Within DFT-HSE06, GaAl2PAs2 (P3m1) is found to have a calculated width of the largest electronic gap close to E_F of 1.925 eV and a calculated E_LUMO − E_HOMO of 1.925 eV.

Within DFT-HSE06, Se substituting for Si (site 2 of 2) in 4H-SiC (P63mc) (1 in 16) is found to have a calculated width of the largest electronic gap close to E_F of 1.160 eV and a calculated E_LUMO − E_HOMO of 0.000 eV. Measurements on undoped SiC (4H, P63mc) find a band gap of 3.23 eV (indirect).